Li10Be3O8 (space group P2/c) | r²SCAN | shear elastic modulus 61 GPa | Young's modulus 149 GPa
In3GaO6 (space group R3) | r²SCAN | shear elastic modulus 75 GPa | Young's modulus 197 GPa
Cs3ZnBr5 (cesium zinc bromide) (space group I4/mcm, #140) | r²SCAN | E_form -1.77 eV atom⁻¹
LaY2IrN (lanthanum yttrium iridium nitride) (space group Cmcm, #63), (132) facet | r²SCAN | γ_surf 0.91 J/m^2
ZnV2O6 (space group C2/m) | HSEsol | E_form -2.25 eV atom⁻¹
BaLaLuRuSiO3 (space group P4/nmm) | r²SCAN | average volume per atom 17.5 Å3/atom
CdS (cadmium sulfide) (space group P6_3/mmc, #194) | r2SCAN+rVV10 | computed bandgap energy 1.28 eV [measured: CdS (hexagonal, P63mc): band gap = 2.42 eV]
B1 NbC, isolated In impurity | r²SCAN | ΔH_sol(In on Nb site) 3.54 eV | enthalpy of solution of In substituting for Nb at the solubility limit 3.54 eV | In_Nb defect relaxation volume ΔV_rel 4.0 Å3 | In–vacancy binding energy for In on the Nb site 0.75 eV
K8Tl3Nb2O6F9 (space group I4/mmm, #139) | r²SCAN | E_form -2.62 eV atom⁻¹
Ag2SiS3 (space group Cc, #9) | HSE | computed direct gap E_g^dir 2.94 eV
Pt3AgSn4 intermetallic (space group P6_3/mmc, #194) | r²SCAN | shear elastic modulus 41 GPa | Young's modulus 111 GPa
Pb2CrTaO6 (lead chromium tantalum oxide) (space group R-3, #148) | r²SCAN | computed bandgap energy 2.32 eV